DFT results

Q: What does r²SCAN give for D024 TiPd3 (No. 194)?
A: The bulk elastic modulus is 198 GPa.

Q: What does r²SCAN give for TiCoSi (No. 189)?
A: The net magnetization is 0.0 μB/atom.

Q: What does r²SCAN give for CaZrP2 (R-3m)?
A: The formation energy from the elements is -1.5 eV per atom.

Task: estimate the HSE result for K2Mn2Si3O9 (No. 7).
Answer: theoretical min. direct gap 4.05 eV

Task: estimate the PBEsol+DMFT at 600 K, paramagnetic result for Ti4O7 (No. 1).
Answer: max. local √⟨m_z²⟩ (DMFT) 1.38 μB, largest dynamically screened local magnetic moment along a single axis in the paramagnetic phase (DMFT) 0.94 μB and paramagnetic bandgap Eg calculated with DMFT 0.59 eV
When Ti4O7 (phase not stated) is measured, the optical gap is 0.25 eV (low-temperature phase, approximate, optical absorption onset).

Task: estimate the r²SCAN result for HfTaB2 (No. 38).
Answer: atomic volume 12 A^3/atom

Q: What does r²SCAN give for a (101) slab of CaTeO3 (No. 4)?
A: The surface energy per unit area is 0.4 J/m².

Task: estimate the r²SCAN result for a (110) slab of Rb3AsS4 (No. 217) (remark: may be polar).
Answer: surface energy per unit area 0.6 J/m²

Q: What does r2SCAN+rVV10 give for Ca2BiF (No. 63)?
A: The formation energy from the elements is -2.3 eV per atom.

Q: What does r²SCAN give for PtTi3N2 (P63/mmc)?
A: The atomic volume is 12 A^3/atom.

Q: What does HSE give for antifluorite Na2S (Fm-3m)?
A: The theoretical energy band gap is 3.6 eV.

Q: What does r²SCAN give for a (010) slab of Ca2AuN (No. 63)?
A: The workfunction is 4.0 eV.

Task: estimate the r²SCAN result for the (01-18) surface of Ti4C3O (R-3m).
Answer: surface energy per unit area 1.7 J/m²

Q: What does r²SCAN give for a (100) slab of fluorite-type AuGa2?
A: The surface energy per unit area is 0.9 J/m².

Task: estimate the r2SCAN with spin-orbit coupling in second variation result for MnCo5Ga2 (No. 139).
Answer: orbital contribution μL to the moment of the most magnetic atom in r²SCAN 0.012 μB

Task: estimate the HSE result for Sr2WO5 (No. 1).
Answer: atomic volume 17 A^3/atom